DFT results

orthorhombic lanthanum orthotantalate [Cmmm]
functional: DFT (r2SCAN)
ΔH_f: -3.30 eV per atom

trigonal Bi2TeSe [P3m1]
functional: DFT (LDA)
remark: doubtful: it includes the strain energy of another functional's geometry
ΔH_f: -0.24 eV per atom